Task: estimate the PET-OMat-S (machine-learned potential) result for tetragonal AlB₂N₃ [I4̄m2] (+0.5% biaxial strain in the (001) plane).
Answer: mean lattice thermal conductivity at 300 K 151.1 W/(m K), lattice thermal conductivity across the c axis at 300 K 176.3 W/(m K) and mean lattice thermal conductivity at 300 K with a single isotope of each element 161.4 W/(m K)

Q: What does r2SCAN give for InAlB2P4 [Pmm2] (at 2.5 GPa)?
A: The lowest optical phonon at the zone centre (negative if imaginary) is 90.43 cm⁻¹.